Calculated properties

orthorhombic Rb4GeP4Se12 (Pca21) was studied in PBE, where its formation energy equals -0.56 eV/atom.
Within SCAN, monoclinic Pr2Te4O11 (C2/c) (remark: 4f levels left out) is found to have a theoretical band gap of 3.73 eV.